According to r2SCAN shifted to the HSE06 gap, BaCa2F8 (C2/m) has a principal refractive index at 589 nm (42° from a) of 1.47, a nb(589 nm) of 1.62 and a refractive index at 42° from [001] at a wavelength of 589 nm of 2.03.
According to r2SCAN+rVV10 shifted to the HSE06 gap, Na2Mg(SO3)2·2H2O (P-1) has a n (λ = 589 nm, E at 38° to b) of 1.54, a principal refractive index at 589 nm (12° from a) of 1.61 and a refractive index at 21° from [001] at a wavelength of 589 nm of 1.64.
According to r2SCAN shifted to the HSE06 gap + spin-orbit coupling, Ta3PoI7 (P3m1) has an ordinary refractive index at 589 nm of 3.26 and an index of refraction along c at a wavelength of 589 nm of 2.84.
At the r2SCAN shifted to the HSE06 gap level, CsIO3 (Pmn21) shows an index of refraction along a at a wavelength of 589 nm of 1.95, a nb(589 nm) of 1.90 and an index of refraction along c at a wavelength of 589 nm of 1.83.
At the r2SCAN shifted to the HSE06 gap level, Ta3PuRb2O12 (R-3m) shows an ordinary refractive index at 589 nm of 2.27 and an index of refraction along c at a wavelength of 589 nm of 2.30.
At the r2SCAN+rVV10 shifted to the HSE06 gap level, NbInCl6 (C2/m) shows a refractive index at 31° from [001] at a wavelength of 589 nm of 2.41, a nb(589 nm) of 2.45 and a principal refractive index at 589 nm (48° from a) of 2.64.
At the r2SCAN shifted to the HSE06 gap level, La(SeO3)Cl (Pnma) shows an index of refraction along a at a wavelength of 589 nm of 1.74, a nb(589 nm) of 1.79 and an index of refraction along c at a wavelength of 589 nm of 1.85.
At the r2SCAN+rVV10 shifted to the HSE06 gap level, SnLiCsAs2 (C2/m) shows a refractive index at 18° from [001] at a wavelength of 589 nm of 2.94, a nb(589 nm) of 2.97 and a principal refractive index at 589 nm (27° from a) of 3.21.
According to r2SCAN shifted to the HSE06 gap + spin-orbit coupling, Ga3Pb5F19 (I4cm) has an ordinary refractive index at 589 nm of 1.73 and an index of refraction along c at a wavelength of 589 nm of 1.71.
According to r2SCAN+rVV10 shifted to the HSE06 gap, LiC5H3O4N2·H2O (P1) has a n (λ = 589 nm, E at 53° to b) of 1.45, a principal refractive index at 589 nm (37° from a) of 1.79 and a refractive index at 27° from [001] at a wavelength of 589 nm of 1.99.
According to r2SCAN shifted to the HSE06 gap, Sc2EuSe4 (Pnma) has an index of refraction along a at a wavelength of 589 nm of 2.96, a nb(589 nm) of 2.63 and an index of refraction along c at a wavelength of 589 nm of 2.97.
According to r2SCAN shifted to the HSE06 gap, Pd2HgRbF8 (P-1) has a refractive index at 8° from [001] at a wavelength of 589 nm of 1.22, a principal refractive index at 589 nm (34° from a) of 1.71 and a n (λ = 589 nm, E at 42° to b) of 1.89.
According to r2SCAN shifted to the HSE06 gap, Mo2LuNaO8 (I-4) has an ordinary refractive index at 589 nm of 2.22 and an index of refraction along c at a wavelength of 589 nm of 2.13.
According to r2SCAN shifted to the HSE06 gap + spin-orbit coupling, Sn2BiKBr8 (P2/m) has a nb(589 nm) of 2.51, a principal refractive index at 589 nm (38° from a) of 2.92 and a refractive index at 39° from [001] at a wavelength of 589 nm of 3.16.
At the r2SCAN shifted to the HSE06 gap level, langasite-type SnGa5La3O14 shows an ordinary refractive index at 589 nm of 1.91 and an index of refraction along c at a wavelength of 589 nm of 1.92.
At the r2SCAN+rVV10 shifted to the HSE06 gap level, Cd(OH)Br (P63mc) shows an ordinary refractive index at 589 nm of 2.00 and an index of refraction along c at a wavelength of 589 nm of 1.99.